DFT results

1. aluminum monoselenide (AlSe) [Fm-3m, No. 225]: SCAN+rVV10 formation energy -0.44 eV per atom
2. SrPb<sub>4</sub>O<sub>5</sub> [C2/m, No. 12]: MACE-MPA-0 (machine-learned potential) formation energy -1.46 eV per atom
3. Ni<sub>5</sub>PdIn<sub>2</sub> [I4/mmm, No. 139]: GGA-PBEsol formation energy -0.10 eV per atom
4. B6PBi3Sb2 [P3m1]: r²SCAN formation energy 0.53 eV per atom
5. TaMoV<sub>2</sub>GeSi [Pm, No. 6]: GGA-PBEsol formation energy -0.43 eV per atom
6. Au<sub>3</sub>NbSe<sub>3</sub>Te [R3m, No. 160]: SCAN (remark: doubtful: it includes the strain energy of another functional's geometry) formation energy -0.39 eV per atom
7. Hf<sub>2</sub>FeCo<sub>3</sub> [P6<sub>3</sub>/mmc, No. 194]: r²SCAN formation energy -0.28 eV per atom
8. VMoPtNi [Pmmm]: WC (remark: doubtful: it includes the strain energy of another functional's geometry) formation energy -0.29 eV per atom
9. Al5Ga3P4As4 [Cm]: PET-MAD-S 1.6 (machine-learned potential) formation energy -0.36 eV per atom
10. BaMgYTaO<sub>6</sub> [F-43m, No. 216]: rMS-RPBEl formation energy -2.76 eV per atom
11. Ti<sub>2</sub>InC [R3m, No. 160]: SevenNet-l3i5 (machine-learned potential) formation energy -0.71 eV per atom
12. CrV<sub>2</sub>S<sub>4</sub> [P-1, No. 2]: HSE06 (remark: doubtful: it includes the strain energy of another functional's geometry) formation energy -1.11 eV per atom
13. Ag2PbS3 [Cmc21]: MS-B86bl (remark: doubtful: it includes the strain energy of another functional's geometry) formation energy 0.02 eV per atom
14. ZrRhCuIn [F-43m, No. 216]: PET-OMat-S (machine-learned potential) formation energy -0.45 eV per atom
15. NiAu<sub>4</sub> [I4/mmm, No. 139]: r²SCAN formation energy 0.05 eV per atom
16. CrRh<sub>6</sub>Sn [P4/mmm, No. 123]: rVV10 formation energy -0.18 eV per atom